W2HfO8 [P-3m1, trigonal], +0.8% isotropic strain within the (0001) plane; HSE06+D3; perpendicular strain ε⊥ along the (0001) normal: -1.531 %
BiSrAsO6 [P312, trigonal], +1.2% isotropic strain within the (0001) plane; DFT-HSE06; perpendicular strain ε⊥ along the (0001) normal: -1.027 %
ordered Ga0.75Al0.25N [P3m1, trigonal], -2.4% isotropic strain within the (0001) plane; DFT-r2SCAN; perpendicular strain ε⊥ along the (0001) normal: 1.138 %
1T-GeI2, +0.75% isotropic strain within the (0001) plane; r²SCAN+rVV10; perpendicular strain ε⊥ along the (0001) normal: -0.553 %
ZnAuNiY [R3m, rhombohedral], +1.5% isotropic strain within the (0001) plane; DFT-r2SCAN; perpendicular strain ε⊥ along the (0001) normal: -1.867 %
AlYO3 [R-3c, rhombohedral], +2.4% isotropic strain within the (0001) plane; DFT-HSE06; perpendicular strain ε⊥ along the (0001) normal: -1.093 %
Sc2SbBi [P6_3/mmc, hexagonal], +1% isotropic strain within the (0001) plane; DFT-r2SCAN; perpendicular strain ε⊥ along the (0001) normal: -0.833 %
Na2LiRhH6 [P-3m1], +1.6% biaxial strain in the (0001) plane; DFT-HSE06; perpendicular strain ε⊥ along the (0001) normal: 0.194 %
Ba2NaKBr6 [R3, rhombohedral], -0.75% isotropic strain within the (0001) plane; DFT-r2SCAN; perpendicular strain ε⊥ along the (0001) normal: 1.070 %
GaB2P3 [P3m1], -0.8% biaxial strain in the (0001) plane; DFT-r2SCAN; perpendicular strain ε⊥ along the (0001) normal: 0.222 %
MgCdO2 [R3m], +3.6% biaxial strain in the (0001) plane; DFT-r2SCAN; perpendicular strain ε⊥ along the (0001) normal: -2.707 %
InZr2N [P6_3/mmc, hexagonal], +1.5% isotropic strain within the (0001) plane; DFT-r2SCAN; perpendicular strain ε⊥ along the (0001) normal: -1.186 %
NaRb2P [P6_3/mmc, hexagonal], +0.75% isotropic strain within the (0001) plane; DFT-HSE06; perpendicular strain ε⊥ along the (0001) normal: -0.752 %
Al2GaB2N5 [R3m, rhombohedral], -1.5% isotropic strain within the (0001) plane; DFT-PBEsol; perpendicular strain ε⊥ along the (0001) normal: 0.502 %
Ga2InBAs4 [R3m, rhombohedral], -0.8% isotropic strain within the (0001) plane; DFT-r2SCAN; perpendicular strain ε⊥ along the (0001) normal: 0.348 %
TaWSe3Te [P3m1], +3% biaxial strain in the (0001) plane; r²SCAN+rVV10; perpendicular strain ε⊥ along the (0001) normal: -1.045 %